DFT results

rhombohedral Ba<sub>3</sub>As<sub>2</sub>O<sub>8</sub>(0001)/monoclinic SrBiO<sub>3</sub>(011) by r2SCAN+rVV10 -> interfacial work of separation 1.08 J/m2, minimum atom–atom distance between film and substrate 2.51 Å, dipole-induced potential shift at the interface -0.89 eV
molybdenum(110)–Mo-terminated molybdenum monocarbide (0001) interface by r2SCAN+rVV10 -> interfacial work of separation 5.71 J/m2, interfacial work of adhesion (bounded above by 2γ of the metal) 5.71 J/m2, wetting angle 46 degrees, equilibrium interfacial distance d<sub>0</sub> 2.33 Å